When Bi4SiS4 [#9] is calculated with vdW-DF, the computed E_g is 0.00 eV.

We ran HSE06 hybrid DFT on Y4AlIn3O12 [#2] and found that its computed E_g is 4.71 eV.

When V2Cu [P-3m1] is calculated with HSE06 hybrid DFT, the computed E_g is 0.00 eV.

When SrIrNi [#74] (-1.6% [100] uniaxial strain) is calculated with HSE12s+SOC, the computed E_g is 0.00 eV.

When Mn2Ga5 [#127] ((001) biaxial strain, ε = -4.5%) is calculated with r2SCAN meta-GGA, the computed E_g is 0.00 eV.

When antimony(V) chloride (SbCl5) [#194] (at 1 GPa) is calculated with HSE06+D3, the computed E_g is 2.97 eV.

We ran HSE03 on TiRuRhTl [#216] and found that its computed E_g is 0.00 eV.

We ran optB88-vdW on BaPdS2 [Cmcm] (-3% biaxial strain in the (001) plane, other dimensions held) and found that its computed E_g is 0.22 eV.